{"compound": "Sr2ZrSnO6", "space_group": "I4/m", "system": "N substituting for O (6-fold site), 8.33% N", "method": "PBEsol", "remark": "doubtful: the cell's symmetry or starting geometry may have kept it from a lower structure", "calculated ε(lowest unoccupied) − ε(highest occupied) [eV]": 0.000}
{"compound": "B2Te5", "space_group": "I4/m", "system": "Sb substituting for Te (4-fold site), 1 out of 20", "method": "PBEsol", "remark": "doubtful: the moment doesn't fit the electron count, so bands are partly filled on this k-mesh", "total magnetization of the cell [Bohr magnetons]": 0.820, "maximum local spin moment [Bohr magnetons]": 0.523}
{"compound": "Ga6PNAs4", "space_group": "Cm", "method": "PET-OMAD-S (machine-learned potential)", "bulk elastic modulus [GPa]": 75}
{"compound": "ordered In0.75Ga0.25Te", "space_group": "Pm", "system": "freestanding sheet, 1L", "method": "r2SCAN+D3(BJ)", "conduction-band effective mass [mₑ]": 0.21}
{"compound": "rutile TiO2", "space_group": "P42/mnm", "experiment": "formation enthalpy -944 kJ/mol (rutile, 298 K)", "method": "PBE", "remark": "doubtful: it includes the strain energy of another functional's geometry", "enthalpy of formation [eV/atom]": -3.02}
{"compound": "CsGeBr2Cl", "space_group": "Cm", "system": "(010) surface, 8.0 Å film", "method": "PBE", "VBM depth below vacuum [eV]": 6.00}
{"compound": "matlockite-type BaFCl(100) surface", "space_group": "P4/nmm", "system": "slab thickness = 4.4 Å", "method": "rev-vdW-DF2", "VBM depth below vacuum [eV]": 7.56}
{"compound": "Hg3Cd3S2Se4", "space_group": "P3m1", "system": "Sb substituting for Se (site 2 of 4), Sb doping level: 25%", "method": "HSE06", "calculated ε(lowest unoccupied) − ε(highest occupied) [eV]": 0.000}